Simulation summary

The neutral Ga vacancy in rhombohedral Ti2GaC [R-3m, #166] (64-site supercell, all Δμ = 0 relative to the elemental phases) was studied in MACE-MPA-0 (machine-learned potential), where its formation energy equals 2.16 eV.
The (100) surface of Ba2Au2Sn [Immm] (9.5 Å film) was studied in r2SCAN+SOC (remark: doubtful: it includes the strain energy of another functional's geometry), where its surface energy equals 0.58 J/m2.
the (110) tetragonal Pt surface [I4/mmm, #139] (21.3 Å thin film) was studied in PBEsol, where its density of states within about 0.2 eV of the Fermi level equals 1.166 states/eV per atom.
orthorhombic Ru3Rh2CoAl6 [Immm, #71] was studied in N12, where its density of states within about 0.4 eV of the Fermi level equals 0.469 states/eV per atom.
the (10-11) rhombohedral Co5Te6 surface [R-3, #148] (16.2 Å thin film) was studied in HSE06, where its density of states within about 0.2 eV of the Fermi level equals 0.393 states/eV per atom.
Within PBEsol, cubic Mn4Rh3AuSb4 [P-43m, #215] is found to have an energy of mixing from MnRhSb and MnAuSb in the F-43m structure of -24.5 meV/atom.
In substituting for Al (site 1 of 2) in Al4Zr2C5 [C2/m] (1 in 12) was studied in PET-OMat-S (machine-learned potential), where its substitution energy equals 3.05 eV.
Within HSE03, the (110) orthorhombic UAu2Al2 surface [Cmme, #67] (4.3 Å thin film) (remark: not the ground state) is found to have a density of states within about 0.2 eV of the Fermi level of 0.594 states/eV per atom and a spin polarisation near the Fermi level of 0.05 %.
monoclinic IrCu [C2/m, #12] was studied in PET-OMAD-S (machine-learned potential), where its formation energy equals 0.13 eV/atom.
hexagonal GeC [P-6m2, #187] was studied in PBEsol, where its calculated band gap equals 0.42 eV.
Within HSE06, a substitutional Sb impurity at the Se site in hexagonal ZnSe (substituted fraction x = 1/18) (remark: doubtful) is found to have a net spin moment of the cell of 1 μB.
trigonal SnGe2STe2 [P3m1, #156] was studied in HSE06, where its calculated widest gap near the Fermi level equals 0.798 eV and its calculated gap between filled and empty levels equals 0.798 eV.